At the r2SCAN+rVV10 level, the reaction Si-O + NH3 → Si-NH2 + H-O of one molecule with one Si-O bond in amorphous SiO$_{2}$ (low density) (attack at the Si of one SiO4 unit, 1.63 Å bond taken as typical, leaving O shared by 2 Si with a bridging angle of 127°) (remark: the glass is a bond-switching model; other bonds change too) shows a zero-point vibrational energy correction for the pre-reactive complex with respect to the separated molecule and glass of 0.14 eV.